At the rev-vdW-DF2 on r2SCAN+rVV10 geometries level, Fe single atom on pristine 2D hexagonal bilayer SiO<sub>2</sub>, free-standing (remark: not checked against measurements) shows a cross-layer diffusion barrier starting at the landing site of 0.45 eV.

According to r2SCAN+rVV10, one Au atom on free-standing pristine monolayer 1H-MoS2, at 2% biaxial tension (remark: not checked against measurements) has a cross-layer diffusion barrier starting at the landing site of 4.51 eV.

According to rev-vdW-DF2 on r2SCAN+rVV10 geometries, Hf adatom on a free-standing 1H-WS<sub>2</sub> monolayer with two neighbouring V_S2 column vacancies, top and bottom S missing in each (remark: not checked against measurements; leaving the opening costs more) has a cross-layer diffusion barrier starting at the landing site of 3.51 eV.

According to RPBE on r2SCAN+rVV10 geometries, one Mg atom on unsupported monolayer h-BN with a hole formed by removing one N and its three neighbours, its 6 rim atoms each bonded to one H (remark: not checked against measurements) has a cross-layer diffusion barrier starting at the landing site of 2.01 eV.

According to r2SCAN+rVV10, single Ga atom on freestanding 1H-MoSe<sub>2</sub> monolayer with one Se vacancy in the top Se layer (remark: not checked against measurements; assumes that the spin changes freely) has a top-to-bottom penetration barrier (E<sub>b</sub>) from the as-landed adsorbed state of 3.73 eV and a ΔE‡ for upward passage through the sheet, relative to the landing site on the lower face of 2.99 eV.

At the r2SCAN+rVV10 level, Pb single atom + V_Se(top) + V_Se(bottom), same column, in free-standing 1H-WSe<sub>2</sub> monolayer (remark: not checked against measurements) shows a cross-layer diffusion barrier starting at the landing site of 3.57 eV.

At the rev-vdW-DF2 on r2SCAN+rVV10 geometries level, one Na atom on free-standing monolayer h-BN with a single B vacancy, at 4% biaxial tension (remark: not checked against measurements; leaving the opening costs more) shows a cross-layer diffusion barrier starting at the landing site of 2.29 eV.

According to r2SCAN+rVV10, individual Ta atom on a free-standing 1H-WS<sub>2</sub> membrane with a defect cut from its upper face by removing one W and three S atoms bonded to it (remark: not checked against measurements; leaving the opening costs more) has a top-to-bottom penetration barrier (E<sub>b</sub>) from the as-landed adsorbed state of 0.03 eV and a ΔE‡ for upward passage through the sheet, relative to the landing site on the lower face of 0.94 eV.

At the RPBE on r2SCAN+rVV10 geometries level, Pt adatom on freestanding pristine h-BN monolayer, biaxially stretched by 4% (remark: not checked against measurements) shows a cross-layer diffusion barrier starting at the landing site of 4.84 eV.

At the RPBE on r2SCAN+rVV10 geometries level, one Sn atom on free-standing monolayer h-BN with a six-atom hole (one ring) (remark: not checked against measurements; leaving the opening costs more) shows a cross-layer diffusion barrier starting at the landing site of 0.06 eV.

At the RPBE on r2SCAN+rVV10 geometries level, single K atom on a pristine graphene monolayer without a substrate (remark: not checked against measurements; assumes that the spin changes freely) shows a cross-layer diffusion barrier starting at the landing site of 15.23 eV.

At the r2SCAN+rVV10 level, single Sc atom on free-standing graphene with a C monovacancy whose 3 edge atoms are substituted by N (remark: not checked against measurements; the saddle is unconfirmed; an electronic state is unsure; leaving the opening costs more) shows a cross-layer diffusion barrier starting at the landing site of 2.49 eV.

At the HSE06+rVV10 on r2SCAN+rVV10 geometries level, Ag adatom on a free-standing 1H-WSe<sub>2</sub> monolayer with two neighbouring V_Se2 column vacancies, top and bottom Se missing in each (remark: not checked against measurements) shows a cross-layer diffusion barrier starting at the landing site of 1.89 eV.

According to rev-vdW-DF2 on r2SCAN+rVV10 geometries, one Bi atom on free-standing pristine monolayer h-BN (remark: not checked against measurements; assumes that the spin changes freely) has a cross-layer diffusion barrier starting at the landing site of 10.33 eV.

According to r2SCAN+rVV10, one titanium atom on an unsupported, defect-free monolayer of 1H-MoS<sub>2</sub> (remark: not checked against measurements; assumes that the spin changes freely) has a cross-layer diffusion barrier starting at the landing site of 2.27 eV.

At the HSE06+rVV10 on r2SCAN+rVV10 geometries level, one Sb atom on free-standing graphene with a divacancy whose 4 rim atoms are replaced by O (remark: not checked against measurements; assumes that the spin changes freely) shows a cross-layer diffusion barrier starting at the landing site of 1.72 eV.

At the rev-vdW-DF2 on r2SCAN+rVV10 geometries level, one Mg atom on free-standing pristine monolayer 1H-MoSe2 (remark: not checked against measurements; the saddle is unconfirmed; assumes that the spin changes freely) shows a cross-layer diffusion barrier starting at the landing site of 3.63 eV.

According to RPBE on r2SCAN+rVV10 geometries, Mo adatom on a free-standing h-BN monolayer with a 21.8° 5-7 grain boundary with N-N bonds (remark: not checked against measurements; a trap on the path costs more to leave; from below, a trap on the path costs more to leave; the highest hop lies on one face, not in the crossing) has a top-to-bottom penetration barrier (E<sub>b</sub>) from the as-landed adsorbed state of 0.76 eV and a ΔE‡ for upward passage through the sheet, relative to the landing site on the lower face of 0.76 eV.

According to HSE06+rVV10 on r2SCAN+rVV10 geometries, one Mo atom on free-standing monolayer 1H-MoS2 with Nb in place of one Mo (remark: not checked against measurements; a trap on the path costs more to leave; assumes that the spin changes freely) has a cross-layer diffusion barrier starting at the landing site of 3.01 eV.

According to r2SCAN+rVV10, one Ag atom on free-standing monolayer 1H-MoS2 with one Mo vacancy (remark: not checked against measurements; leaving the opening costs more) has a cross-layer diffusion barrier starting at the landing site of 0.03 eV.

According to HSE06+rVV10 on r2SCAN+rVV10 geometries, one Fe atom on free-standing monolayer 1H-WSe2 with two neighbouring Se vacancies in the upper face (remark: not checked against measurements) has a top-to-bottom penetration barrier (E<sub>b</sub>) from the as-landed adsorbed state of 3.33 eV and a ΔE‡ for upward passage through the sheet, relative to the landing site on the lower face of 1.15 eV.

According to RPBE-D3(0) on r2SCAN+rVV10 geometries, one H atom on free-standing monolayer h-BN with a divacancy (remark: r2SCAN+rVV10 missed the one such barrier measured; only between two bound sites, not for getting free; leaving the opening costs more; partly strain, at r2SCAN+rVV10's lattice constant) has a barrier height for translocation through the sheet starting from where it lands of 0.09 eV.

According to RPBE on r2SCAN+rVV10 geometries, single Ta atom on freestanding monolayer h-BN with a divacancy (remark: not checked against measurements; leaving the opening costs more) has a cross-layer diffusion barrier starting at the landing site of 1.02 eV.

At the rev-vdW-DF2 on r2SCAN+rVV10 geometries level, isolated Mo atom on substrate-free 1H-WSe<sub>2</sub> single layer with a same-side Se vacancy pair on nearest-neighbour sites of the upper face (remark: not checked against measurements; the top is a crossing of two electronic states; from below, a trap on the path costs more to leave; assumes that the spin changes freely) shows a top-to-bottom penetration barrier (E<sub>b</sub>) from the as-landed adsorbed state of 3.68 eV.

At the r2SCAN+rVV10 level, single Ru atom on free-standing ML 1T-HfSe<sub>2</sub> with a top-bottom Se vacancy pair at the shortest possible separation (remark: not checked against measurements; the empty opening is metastable; leaving the opening costs more) shows a cross-layer diffusion barrier starting at the landing site of 1.52 eV.

According to r2SCAN+rVV10, one sodium atom on free-standing graphene with a six-atom hole (one ring) whose 6 rim atoms are replaced by nitrogen (remark: not checked against measurements; the atom falls into the opening, which then holds it; leaving the opening costs more) has a cross-layer diffusion barrier starting at the landing site of 0.00 eV.

According to r2SCAN+rVV10 on rev-vdW-DF2 geometries, one Cu atom on free-standing monolayer 1H-TaS2 with one S vacancy in the upper face (remark: not checked against measurements; noisy, as this method makes the sheet falsely magnetic) has a top-to-bottom penetration barrier (E<sub>b</sub>) from the as-landed adsorbed state of 2.61 eV and a ΔE‡ for upward passage through the sheet, relative to the landing site on the lower face of 2.43 eV.

According to r2SCAN+rVV10, one V atom on suspended single-layer 1H-MoS<sub>2</sub> with two adjacent S2 double vacancies, each an empty column (remark: not checked against measurements; a trap on the path costs more to leave; assumes that the spin changes freely; leaving the opening costs more) has a cross-layer diffusion barrier starting at the landing site of 1.38 eV.

According to HSE06+rVV10 on r2SCAN+rVV10 geometries, one niobium atom on an unsupported, defect-free monolayer of 1H-MoTe<sub>2</sub> (remark: not checked against measurements; the top is a crossing of two electronic states; a trap on the path costs more to leave; assumes that the spin changes freely) has a cross-layer diffusion barrier starting at the landing site of 0.72 eV.

According to r2SCAN+rVV10, one Ru atom on free-standing monolayer 1H-MoTe2 with two Te vacancies, one in each face and as close as they can be (remark: not checked against measurements; assumes that the spin changes freely; leaving the opening costs more) has a cross-layer diffusion barrier starting at the landing site of 0.44 eV.

According to r2SCAN+rVV10, one magnesium atom on free-standing graphene with a six-atom hole (one ring) whose 6 rim atoms are replaced by oxygen (remark: not checked against measurements) has a cross-layer diffusion barrier starting at the landing site of 0.26 eV.

At the RPBE on r2SCAN+rVV10 geometries level, one Li atom on free-standing monolayer 1H-MoS2 with two S vacancies, one in each face and as close as they can be (remark: not checked against measurements; the path crosses beside the opening) shows a cross-layer diffusion barrier starting at the landing site of 4.55 eV.